| compound | symmetry | system | method | remark | result |
|---|---|---|---|---|---|
| ω-titanium | - | -0.75% uniaxial strain along [0001] | PET-MAD-S 1.6 (machine-learned potential) | - | min. optical phonon freq. at Γ (imag. as negative) 150.9 cm^-1 |
| orthorhombic cobalt monogermanide | Pnma | -2% biaxial strain in the (010) plane | MS-B86bl | - | density of states within about 0.2 eV of the Fermi energy 0.760 states/eV per atom |
| tetragonal K2Mg2PBi | P4mm | - | PET-MAD-S 1.6 (machine-learned potential) | - | volume per atom 29 Å3/atom |
| rhombohedral SnZnTe2 | R3m | at 1 GPa | r²SCAN+rVV10 | without LO-TO splitting | highest-frequency Γ mode without LO–TO splitting 206 cm^-1 |
| orthorhombic Pb3SnS2Se2 | Cmmm | - | DFT-HSE06 | doubtful: the gap is so narrow that the bands may be inverted | m_e* 0.15 m0 |
| tetragonal TaSc2Ru3 | P4/mmm | on the lattice of TaTi2Ru3 | vdW-DF3-opt1 | - | density of states within about 0.2 eV of the Fermi energy 0.291 states/eV per atom |
| Zn3Hg2Te5 | R3m | - | Stillinger-Weber (force field) | - | volume per atom 30 Å3/atom |
| monoclinic CsRbThBaS4 | P2/m | - | MACE-MPA-0 (machine-learned potential) | - | Voigt–Reuss–Hill shear modulus 18.67 GPa; Young's modulus E in the Hill approximation 47.33 GPa; Hill-averaged Poisson ratio 0.268; longitudinal wave velocity of the polycrystalline aggregate 3.656 km/s; S-wave velocity of the polycrystalline material 2.059 km/s; Debye temperature from elastic constants 211.1 K |
| orthorhombic Cs4Na2Li2TeSe3 | Fmm2 | - | DFT-HSE06 | - | volume per atom 34 Å3/atom |
| orthorhombic Ni2PdO4 | Cmmm | - | DFT-HSE06 | - | net spin moment 0.0 μB/atom |
| tetragonal Al3NAs2 | I-4m2 | +4.5% biaxial strain in the (001) plane | revM11 | - | calculated band gap 6.2 eV |
| rhombohedral silver aluminum sulfide | R-3m | - | r²SCAN+D4 | - | ΔE_f -0.9 eV atom⁻¹ |
| rhombohedral Be2Zn3S5 | R3m | - | DFT-PBEsol | - | elastic tensor component C13 47.53 GPa; elastic tensor component C33 178.7 GPa; elastic tensor component C44 35.74 GPa; Hill-averaged Poisson ratio 0.288; longitudinal wave velocity of the polycrystalline aggregate 6.212 km/s; S-wave velocity of the polycrystalline material 3.387 km/s |
| monoclinic titanium nitride | Cm | - | DFT-r2SCAN | - | average Ti-site bond length (5 nearest neighbors) 2.096 Å |
| monoclinic Mn2VO4 | C2/m | - | DFT-HSE06 | not the ground state | net spin moment 1.6 μB/atom |
| cubic SrErIr4 | F-43m | - | HISS | doubtful: the cells may be in different spin or electronic states, so their differences needn't come from the stated change | density of states within about 0.2 eV of the Fermi energy 0.537 states/eV per atom |